At the r2SCAN+rVV10 level, a free-standing (111) slab of polar orthorhombic (Pca21) Hf0.5Zr0.5O2 with 5 cation layers (polar axis: c, cation order: alternating Hf/Zr planes, biaxial strain: -1.5%, adsorbates: none) (remark: not checked against measurements) shows a relative polar displacement (film center/bulk, along P_bulk) of 74 %, a mid-film cation–anion polar displacement (in-plane magnitude) of 0.223 Å and a cation off-centering with respect to the anion sublattice in the middle of the film, toward the positive face of 0.068 Å.
At the r2SCAN+rVV10 level, a free-standing (011) film of 8 cation layers cut from polar orthorhombic (Pca21) HfO2 (polar axis c, with 1 × (OH⁻ added on the positive face and H⁺ added on the negative face) per 37 Å² cell) (remark: not checked against measurements) shows a relative polar displacement (film center/bulk, along P_bulk) of 107 %, a mid-film cation–anion polar displacement (in-plane magnitude) of 0.216 Å and a cation off-centering with respect to the anion sublattice in the middle of the film, toward the positive face of 0.218 Å.
According to r2SCAN+rVV10, a free-standing (001) slab of polar orthorhombic (Pca21) ZrO2 with 6 cation layers (polar axis ∥ c, H2O adsorbed on both sides (1 per side per 27 Å² cell), the positive side losing 1 H⁺ per cell to the negative side) (remark: not checked against measurements) has a relative polar displacement (film center/bulk, along P_bulk) of 109 %, a mid-film cation–anion polar displacement (in-plane magnitude) of 0.011 Å and a cation off-centering with respect to the anion sublattice in the middle of the film, toward the positive face of 0.316 Å.